BaCdTe2 (space group No. 62) was studied in DFT (r2SCAN), where its compression modulus equals 28 GPa.

CsK3LaBi3S8 (space group No. 166) was studied in r²SCAN+rVV10, where its compression modulus equals 43 GPa.

Within DFT (r2SCAN), LiSrBiMoO6 (space group No. 4) is found to have a V/N of 13 Å3/atom.

Al2Te2S (space group No. 20) was studied in r²SCAN+rVV10, where its calculated band-gap energy equals 2.3 eV.

Fe3Co9Al4 (space group No. 221) was studied in DFT (r2SCAN), where its net spin moment equals 1.3 μB per atom.

Sr4AgInTe2O12 (space group No. 2) was studied in the study of doping limits (r²SCAN, against HSE06's band edges), where its n-type Fermi-level pinning position below the conduction band edge equals 0.91 eV.

Within DFT (r2SCAN), Na2CdSiSe4 (space group No. 31) is found to have a calculated band-gap energy of 1.8 eV.

orthorhombic Ba2SiO4 was studied in DFT (r2SCAN), where its shear modulus G equals 38 GPa and its Young's modulus E equals 98 GPa.

Experimentally, YVO4 (I41/amd) has a Young's modulus of 133 GPa. scheelite-type YVO4 was studied in DFT-PBEsol, where its shear modulus G equals 61 GPa and its Young's modulus E equals 161 GPa.

Within DFT (r2SCAN), the (010) surface of CoNi7Si8 (space group P-1) (no spin) is found to have a surface energy per unit area of 2.0 J m-2.

The (210) surface plane of Mg4MnTe5 (space group No. 82) (against: CdTe) was studied in r²SCAN+rVV10, where its semi-local DFT ionization potential (IP) equals 5.78 eV and its electron affinity Eea calculated with a semilocal XC functional equals 3.49 eV.

Within hybrid DFT (HSE06), NdAgCl4 (space group No. 2) (remark: 4f levels left out) is found to have a calculated Eg (direct) of 4.86 eV.

Within DFT (r2SCAN), Hf9Ta7N24 (space group No. 146) is found to have a V/N of 12 Å3/atom.

K2Na2Bi2Si2O7(CO3)2 (space group No. 5) was studied in r²SCAN+rVV10, without spin-orbit coupling, averaged at 300 K, over all directions, where its direction-averaged hole mass equals 2.42 mₑ.

Within DFT (r2SCAN), Ca2VSbO6 (space group Cmc21) is found to have a formation energy of -2.7 eV atom⁻¹.

Within DFT (r2SCAN), TaNb29O31 (space group No. 75) is found to have a calculated band-gap energy of 0.0 eV.

Within r²SCAN+rVV10, NaCa4AlSn3Te4O24 (space group No. 149) is found to have a calculated band-gap energy of 3.6 eV.

Within DFT (r2SCAN), Rb3BaIO6 (space group No. 167) is found to have a shear modulus G of 14 GPa and a Young's modulus E of 37 GPa.

Be6BCl3F12 (space group No. 160) was studied in an optimally tuned hybrid (PBE-based), where its offset of the lowest direct gap above the band gap, calculated with the optimally tuned hybrid equals 0.00 eV, its tuned short-range exact-exchange mixing parameter equals 59.6 % and its WF spread Ω for the orbital used to tune the hybrid equals 4.51 Å².

The (31-2) surface plane of ScHf8TiN12 (space group No. 8) was studied in DFT (r2SCAN), where its surface energy per unit area equals 1.9 J m-2.

LiBiMg7Sn3O16 (space group No. 1) was studied in DFT (r2SCAN), where its shear modulus G equals 69 GPa and its Young's modulus E equals 175 GPa.

Na10TaW2SbS16 (space group No. 82) was studied in DFT (r2SCAN), where its net spin moment equals 0.0 μB per atom.

Within DFT (r2SCAN), NaTl7U2O10 (space group P1) is found to have a calculated band-gap energy of 1.6 eV.

The (100) surface plane of Ru4ZnSi3 (space group No. 123) was studied in DFT (r2SCAN), where its surface energy per unit area equals 2.0 J m-2.

The (0001) surface plane of Dy3CdO2(BH4)2Br4F (space group No. 143) (against: GaAs) was studied in r²SCAN+rVV10 (remark: 4f levels left out), where its semi-local DFT ionization potential (IP) equals 7.51 eV and its electron affinity Eea calculated with a semilocal XC functional equals 3.48 eV.

K2Cr3S6 (space group No. 12) was studied in DFT (r2SCAN), where its compression modulus equals 50 GPa.

Within hybrid DFT (HSE06), CoAl7O12 (space group No. 148) is found to have a calculated band-gap energy of 4.8 eV.

As measured, MnF2 (P42/mnm) has a formation enthalpy of -189 kcal/mol, or -2.73 eV/atom (single crystal, 298 K). Within r²SCAN+U, MnF2 (space group No. 61) is found to have a formation energy of -2.9 eV atom⁻¹.

Interstitial H in Re7OsAl8Si8 (space group I4mm) was studied in DFT (r2SCAN), where its H binding energy (one added atom) equals -1.56 eV, its change in cell volume induced by one extra hydrogen atom equals 4.9 Å3 and its net spin moment change of the simulation cell after inserting one hydrogen atom equals 0.00 μ_B.

Hydrogen at an interstitial site in InI (space group No. 225) was studied in the study of a defect (r²SCAN, against HSE06's band edges), where its defect formation energy at mid-gap under the most favorable growth conditions equals 1.39 eV.

Within learned potential, on a structure that it relaxed and DFT didn't, the (110) surface plane of L21 Cu2TiIn (slab: large) is found to have a hydrogen adsorption energy predicted by a machine-learning interatomic potential on a structure optimised by the potential rather than by DFT of -0.65 eV.

Within DFT (r2SCAN), the (120) surface plane of wurtzite-derived CdSnN2 (remark: may be polar) is found to have a surface energy per unit area of 1.3 J m-2.